DFT results

At the r2SCAN+rVV10 level, As2PdSn4 (space group C2/m) shows an electrons per atom (filled shells, Pd 4d) of 9.3, a band centre from the Fermi level (filled shells, Pd 4d) of -3.68 eV, an electrons per atom (filled shells, Sn 5s) of 1.5, a band centre from the Fermi level (filled shells, Sn 5s) of -7.07 eV, an electrons per atom (filled shells, Sn 5p) of 2.3 and a band centre from the Fermi level (filled shells, Sn 5p) of -3.50 eV.
According to DFT (r2SCAN), Au5Y (space group Cm) has an electrons per atom (filled shells, Y 4d) of 2.1, a band centre from the Fermi level (filled shells, Y 4d) of -3.27 eV, an electrons per atom (filled shells, Au 5d) of 9.7 and a band centre from the Fermi level (filled shells, Au 5d) of -4.71 eV.
At the DFT (r2SCAN) level, CoLaNi (space group P-6m2) shows an electrons per atom (filled shells, La 5d) of 2.4, a band centre from the Fermi level (filled shells, La 5d) of -2.31 eV, an electrons per atom (filled shells, La 4f) of 0.2, a band centre from the Fermi level (filled shells, La 4f) of -1.63 eV, an electrons per atom (filled shells, Co 3d) of 7.8 and a band centre from the Fermi level (filled shells, Co 3d) of -2.07 eV.
At the r2SCAN+U level, Bi2CdCoO6 (space group P1) shows an electrons per atom (filled shells, Bi 6s) of 1.4, a band centre from the valence band top (filled shells, Bi 6s) of -9.00 eV, an electrons per atom (filled shells, Bi 6p) of 1.2, a band centre from the valence band top (filled shells, Bi 6p) of -4.48 eV, an electrons per atom (filled shells, Cd 4d) of 9.9 and a band centre from the valence band top (filled shells, Cd 4d) of -7.37 eV.
At the DFT (r2SCAN) level, GePd5Y (space group P4/mmm) shows an electrons per atom (filled shells, Y 4d) of 2.0, a band centre from the Fermi level (filled shells, Y 4d) of -2.84 eV, an electrons per atom (filled shells, Pd 4d) of 9.3, a band centre from the Fermi level (filled shells, Pd 4d) of -3.00 eV, an electrons per atom (filled shells, Ge 4s) of 1.4 and a band centre from the Fermi level (filled shells, Ge 4s) of -9.52 eV.
At the DFT (r2SCAN) level, OZr4 (space group R-3) shows an electrons per atom (filled shells, Zr 4d) of 2.9, a band centre from the Fermi level (filled shells, Zr 4d) of -1.56 eV, an electrons per atom (filled shells, O 2p) of 4.8 and a band centre from the Fermi level (filled shells, O 2p) of -7.06 eV.
According to DFT (r2SCAN), AlMg6O8 (space group Fm-3m) has an electrons per atom (filled shells, Al 3p) of 0.6, a band centre from the Fermi level (filled shells, Al 3p) of -3.08 eV, an electrons per atom (filled shells, O 2p) of 5.4 and a band centre from the Fermi level (filled shells, O 2p) of -1.78 eV.
At the DFT (r2SCAN) level, Nb6AlSn (space group Amm2) shows an electrons per atom (filled shells, Sn 5p) of 2.9 and a band centre from the Fermi level (filled shells, Sn 5p) of -3.41 eV.
At the DFT (r2SCAN) level, MoO2(TeO3) (space group Cc) shows an electrons per atom (filled shells, O 2p) of 4.8 and a band centre from the valence band top (filled shells, O 2p) of -2.69 eV.
According to DFT (r2SCAN), Ag4SnZn2 (space group I4/mmm) has an electrons per atom (filled shells, Ag 4d) of 9.9, a band centre from the Fermi level (filled shells, Ag 4d) of -5.06 eV, an electrons per atom (filled shells, Zn 3d) of 10, a band centre from the Fermi level (filled shells, Zn 3d) of -7.55 eV, an electrons per atom (filled shells, Sn 5s) of 1.8 and a band centre from the Fermi level (filled shells, Sn 5s) of -6.83 eV.
According to DFT (r2SCAN), Mg5Pt6Rh (space group Immm) has an electrons per atom (filled shells, Rh 4d) of 8.5, a band centre from the Fermi level (filled shells, Rh 4d) of -2.00 eV, an electrons per atom (filled shells, Pt 5d) of 9.3 and a band centre from the Fermi level (filled shells, Pt 5d) of -3.17 eV.
According to r2SCAN+U+rVV10, ClCuF (space group Pmmn) has an electrons per atom (filled shells, Cu 3d) of 9.2, a band centre from the valence band top (filled shells, Cu 3d) of -3.07 eV, an electrons per atom (filled shells, Cl 3p) of 5.4, a band centre from the valence band top (filled shells, Cl 3p) of -1.75 eV, an electrons per atom (filled shells, F 2p) of 5.7 and a band centre from the valence band top (filled shells, F 2p) of -3.91 eV.
At the DFT (r2SCAN) level, Au5GaIn4 (space group P1) shows an electrons per atom (filled shells, Ga 4s) of 1.4, a band centre from the Fermi level (filled shells, Ga 4s) of -6.14 eV, an electrons per atom (filled shells, Ga 4p) of 2.1 and a band centre from the Fermi level (filled shells, Ga 4p) of -4.01 eV.
According to DFT (r2SCAN), Zr3N4 (space group Pnma) has an electrons per atom (filled shells, Zr 4d) of 2.0, a band centre from the valence band top (filled shells, Zr 4d) of -3.32 eV, an electrons per atom (filled shells, N 2p) of 4.2 and a band centre from the valence band top (filled shells, N 2p) of -2.69 eV.
According to DFT (r2SCAN), U2V2O11 (space group P21/c) has an electrons per atom (filled shells, U 6d) of 1.6, a band centre from the valence band top (filled shells, U 6d) of -3.05 eV, an electrons per atom (filled shells, U 5f) of 2.7, a band centre from the valence band top (filled shells, U 5f) of -1.46 eV, an electrons per atom (filled shells, V 3d) of 2.9 and a band centre from the valence band top (filled shells, V 3d) of -3.49 eV.
According to r2SCAN+U, O8PuRbS2 (space group P2/c) has an electrons per atom (filled shells, Rb 4p) of 6.0, a band centre from the valence band top (filled shells, Rb 4p) of -10.12 eV, an electrons per atom (filled shells, Pu 6d) of 1.1, a band centre from the valence band top (filled shells, Pu 6d) of -6.37 eV, an electrons per atom (filled shells, Pu 5f) of 5.2 and a band centre from the valence band top (filled shells, Pu 5f) of -0.80 eV.
At the DFT (r2SCAN) level, Pd2ZnZr2 (space group P4/mbm) shows an electrons per atom (filled shells, Zr 4d) of 3.1, a band centre from the Fermi level (filled shells, Zr 4d) of -2.31 eV, an electrons per atom (filled shells, Pd 4d) of 9.2, a band centre from the Fermi level (filled shells, Pd 4d) of -4.07 eV, an electrons per atom (filled shells, Zn 3d) of 10 and a band centre from the Fermi level (filled shells, Zn 3d) of -7.03 eV.
According to DFT (r2SCAN), CaCuNiSi2 (space group I-4m2) has an electrons per atom (filled shells, Ni 3d) of 8.9, a band centre from the Fermi level (filled shells, Ni 3d) of -2.10 eV, an electrons per atom (filled shells, Cu 3d) of 9.7, a band centre from the Fermi level (filled shells, Cu 3d) of -3.85 eV, an electrons per atom (filled shells, Si 3p) of 3.4 and a band centre from the Fermi level (filled shells, Si 3p) of -3.29 eV.
At the DFT (r2SCAN) level, N3Sr2V (space group Cmce) shows an electrons per atom (filled shells, V 3d) of 3.2, a band centre from the valence band top (filled shells, V 3d) of -2.74 eV, an electrons per atom (filled shells, N 2p) of 4.4 and a band centre from the valence band top (filled shells, N 2p) of -1.91 eV.
According to DFT (r2SCAN), Ni9Ga2Sb (space group P4/mmm) has an electrons per atom (filled shells, Sb 5s) of 1.6, a band centre from the Fermi level (filled shells, Sb 5s) of -10.91 eV, an electrons per atom (filled shells, Sb 5p) of 3.5 and a band centre from the Fermi level (filled shells, Sb 5p) of -5.49 eV.
According to DFT (r2SCAN), La3PdRu (space group P-1) has an electrons per atom (filled shells, La 5d) of 2.1, a band centre from the Fermi level (filled shells, La 5d) of -1.80 eV, an electrons per atom (filled shells, La 4f) of 0.2, a band centre from the Fermi level (filled shells, La 4f) of -1.85 eV, an electrons per atom (filled shells, Ru 4d) of 7.3 and a band centre from the Fermi level (filled shells, Ru 4d) of -2.21 eV.
At the DFT (r2SCAN) level, AuRh2Ta (space group P4/mmm) shows an electrons per atom (filled shells, Ta 5d) of 3.7, a band centre from the Fermi level (filled shells, Ta 5d) of -4.03 eV, an electrons per atom (filled shells, Rh 4d) of 8.3, a band centre from the Fermi level (filled shells, Rh 4d) of -3.25 eV, an electrons per atom (filled shells, Au 5d) of 9.5 and a band centre from the Fermi level (filled shells, Au 5d) of -5.93 eV.
At the DFT (r2SCAN) level, Cu4InY (space group F-43m) shows an electrons per atom (filled shells, Y 4d) of 2.4, a band centre from the Fermi level (filled shells, Y 4d) of -3.06 eV, an electrons per atom (filled shells, Cu 3d) of 9.7, a band centre from the Fermi level (filled shells, Cu 3d) of -3.19 eV, an electrons per atom (filled shells, In 5s) of 1.2 and a band centre from the Fermi level (filled shells, In 5s) of -6.29 eV.
According to DFT (r2SCAN), InZnZr6 (space group Pm-3) has an electrons per atom (filled shells, Zr 4d) of 3.2, a band centre from the Fermi level (filled shells, Zr 4d) of -1.40 eV, an electrons per atom (filled shells, Zn 3d) of 9.9, a band centre from the Fermi level (filled shells, Zn 3d) of -6.93 eV, an electrons per atom (filled shells, In 5s) of 1.1 and a band centre from the Fermi level (filled shells, In 5s) of -6.40 eV.
At the r2SCAN+rVV10 level, In2SiTe6 (space group C2/c) shows an electrons per atom (filled shells, Te 5p) of 4.2 and a band centre from the valence band top (filled shells, Te 5p) of -2.38 eV.
At the DFT (r2SCAN) level, Hf4V2In5 (space group P2/m) shows an electrons per atom (filled shells, Hf 5d) of 3.1, a band centre from the Fermi level (filled shells, Hf 5d) of -1.94 eV, an electrons per atom (filled shells, V 3d) of 3.8, a band centre from the Fermi level (filled shells, V 3d) of -1.68 eV, an electrons per atom (filled shells, In 5s) of 1.1 and a band centre from the Fermi level (filled shells, In 5s) of -5.94 eV.
At the DFT (r2SCAN) level, B4CaO12Sc3 (space group R32) shows an electrons per atom (filled shells, Sc 3d) of 1.1, a band centre from the Fermi level (filled shells, Sc 3d) of -3.07 eV, an electrons per atom (filled shells, B 2p) of 1.0, a band centre from the Fermi level (filled shells, B 2p) of -4.24 eV, an electrons per atom (filled shells, O 2p) of 4.9 and a band centre from the Fermi level (filled shells, O 2p) of -2.58 eV.
According to DFT (r2SCAN), Al5La2Zn12 (space group R-3m) has an electrons per atom (filled shells, Al 3p) of 2.9 and a band centre from the Fermi level (filled shells, Al 3p) of -4.39 eV.
According to r2SCAN+rVV10, Ba2Bi (space group P4/nmm) has an electrons per atom (filled shells, Ba 5p) of 6.0, a band centre from the valence band top (filled shells, Ba 5p) of -14.29 eV, an electrons per atom (filled shells, Bi 6s) of 1.9, a band centre from the valence band top (filled shells, Bi 6s) of -10.14 eV, an electrons per atom (filled shells, Bi 6p) of 4.9 and a band centre from the valence band top (filled shells, Bi 6p) of -1.69 eV.
According to DFT (r2SCAN), Ga12IrLa2 (space group P4/nbm) has an electrons per atom (filled shells, Ga 4s) of 1.0, a band centre from the Fermi level (filled shells, Ga 4s) of -6.58 eV, an electrons per atom (filled shells, Ga 4p) of 2.0 and a band centre from the Fermi level (filled shells, Ga 4p) of -3.54 eV.
According to DFT (r2SCAN), AlGaMg14 (space group P-6m2) has an electrons per atom (filled shells, Ga 4s) of 1.8, a band centre from the Fermi level (filled shells, Ga 4s) of -6.06 eV, an electrons per atom (filled shells, Ga 4p) of 3.5, a band centre from the Fermi level (filled shells, Ga 4p) of -2.65 eV, an electrons per atom (filled shells, Al 3p) of 3.5 and a band centre from the Fermi level (filled shells, Al 3p) of -2.68 eV.
According to r2SCAN+rVV10, C11H14Cl2O (space group P2_1) has an electrons per atom (filled shells, C 2p) of 2.8, a band centre from the valence band top (filled shells, C 2p) of -4.48 eV, an electrons per atom (filled shells, H 1s) of 0.7, a band centre from the valence band top (filled shells, H 1s) of -4.95 eV, an electrons per atom (filled shells, O 2p) of 4.6 and a band centre from the valence band top (filled shells, O 2p) of -2.95 eV.